formula	space group	case	theory	mean atomic volume [Å^3/atom]
Al4Se3S	P3m1	-	PBE+D3	24.3
Sn2Si4C3Ge3	P3m1	-0.8% uniaxial strain along [1-100]	rev-vdW-DF2	17.4